Computed values

formula & system & theory & remark & result \\
\hline
splitting of Co(CO)3(NO)* into co-products Co(CO)2(NO)* and CO* on the (0001) face of cobalt & - & r2SCAN+rVV10//rev-vdW-DF2 & this method puts whole depositions too far uphill; a ligand is bound by another atom than usual & ΔrE for separately adsorbed species 0.01 eV \\
clean W(110) & reaction [C4H11OSi]* + Hf(NMe2)4 → NMe2* + [C4H11OSi]Hf(NMe2)3* (Hf(NMe2)4 = tetrakis(dimethylamido)hafnium) at a full inhibitor layer of methoxytrimethylsilane (bound by SiMe3(OMe) → SiC4H11O* + ½ H2; 2.7 per nm²), 1.48 nm² of surface per supercell & r2SCAN+rVV10 & not checked against measurements & ΔE, separated reactants → adsorbed products 0.62 eV \\
the reaction C2H5* → CH3* + CH2* on Al/Sc-terminated Al3Sc(111) & - & r2SCAN+rVV10//rev-vdW-DF2 & not checked against measurements & ΔrE for separately adsorbed species -0.33 eV \\
surface reaction CH2CHCC* → CHCHCC* + H* on the Si-terminated PtSi(011) surface (axes b < a < c) & - & optB88-vdW//rev-vdW-DF2 & not checked against measurements; the surface itself rearranges & ΔrE for separately adsorbed species -0.32 eV \\
bare C54 TiSi2(001) surface & reaction Ru(tmm)(CO)3 → Ru(tmm)(CO)2* + CO* (Ru(tmm)(CO)3 = tricarbonyl(trimethylenemethane)ruthenium) at a full inhibitor layer of pyridine (bound by pyridine → C5H4N* + H*; 3.8 per nm²), less one molecule per cell,, 1.57 nm² of surface per supercell & r2SCAN+rVV10 & not checked against measurements; the slab has a lower form & ΔE, separated reactants → adsorbed products -0.02 eV \\
Hf(NH2)Cl(a) → Hf(NH)Cl(a) + H(a) on HfN(100)-Hf/N & - & optB88-vdW//rev-vdW-DF2 & this method puts whole depositions too far uphill; the program warned about an electronic state & ΔrE for separately adsorbed species -0.44 eV \\
the reaction cyclo[C(CCH)CHCHCHCHCH]* → cyclo[C(CCH)CCHCHCHCH]* + H* on Mo(110) & - & rev-vdW-DF2 & not checked against measurements & ΔrE for separately adsorbed species 0.17 eV \\
loss of one H atom from adsorbed HN(CH3)2 to the Ir(111) surface, leaving N(CH3)2* and H* & - & optB88-vdW//rev-vdW-DF2 & not checked against measurements & ΔrE for separately adsorbed species 0.39 eV \\
clean Ru(0001) & reaction [C6H13S]* + HfCl4 → Cl* + [C6H13S]HfCl3 at a full inhibitor layer of hexanethiol (bound by HexSH → C6H13S* + ½ H2; 5.7 per nm²), 1.57 nm² of surface per supercell & r2SCAN+rVV10 & not checked against measurements; the separated products may be too high & overall reaction energy, separated reactants to separated products 1.90 eV \\
breakdown of CCCHCCC already adsorbed on Al/Ir-terminated IrAl(110) into CCHCC* and C2* & - & optB88-vdW//rev-vdW-DF2 & not checked against measurements & ΔrE for separately adsorbed species 0.15 eV \\
amorphous Ta2O5 with 4.7 OH per nm² & reaction Ru(EtCp)(NC4H4) → RuC11H13N(H)* (in which the surface's O-H bond parts, with what it took from the surface in brackets; Ru(EtCp)(NC4H4) = (ethylcyclopentadienyl)(pyrrolyl)ruthenium), 1.27 nm² cell & optB88-vdW//r2SCAN+rVV10 & not checked against measurements; one patch of a glass that a learned potential made; the path is probably at a poor site; the slab has a lower form & ΔE, separated reactants → adsorbed products -1.94 eV \\
reaction Ta((CH3)3CN)(N(CH3)2)* → Ta(N(CH3)2)* + (CH3)3CN* on Al-terminated Al3Ta(110) & - & optB88-vdW//rev-vdW-DF2 & this method puts whole depositions too far uphill & ΔrE for separately adsorbed species 1.01 eV \\
H-terminated Si(100)-(2×1), one H per dimer atom & etch step (*Si)SiCl3 → *SiCl + SiCl2(g) (SiCl2 leaving; once the site has reacted with 2 HCl), periodic surface cell, 1.18 nm² in area & RPBE//r2SCAN+rVV10 & not checked against measurements & energy change of the surface reaction up to the adsorbed products, without desorption 0.89 eV \\
methylated amorphous SiO2 (a model of SiOCH), with 2.8 Si-CH3 and 1.4 OH per nm² & reaction OH* + PhSH → SPh* + H2O (PhSH = benzenethiol), 1.45 nm² cell & r2SCAN+rVV10 & not checked against measurements; one patch of a glass that a learned potential made; the slab may have a lower form & ΔE, separated reactants → adsorbed products 0.17 eV; overall reaction energy, separated reactants to separated products 0.53 eV; overall energy change from isolated reactants to isolated products (with annealing of the surface) 0.33 eV; E_des of the gaseous product 0.36 eV \\
amorphous Al2O3 with 7.2×10¹⁴ OH/cm² & reaction [C6H4N3]* + MoCl5 → Cl* + [C6H4N3]MoCl4 at a full inhibitor layer of benzotriazole (bound by benzotriazole + OH* → C6H4N3* + H2O; 3.6 per nm²), 1.11 nm² of surface per supercell & HSE06-D3(BJ)//r2SCAN+rVV10 & not checked against measurements; one patch of a glass that a learned potential made; the slab has a lower form & overall reaction energy, separated reactants to separated products 0.68 eV \\
reaction CHCHC* → CHC* + CH* on Ru/Si-terminated CsCl-type RuSi(110) & - & RPBE//rev-vdW-DF2 & not checked against measurements & ΔrE for separately adsorbed species 1.08 eV \\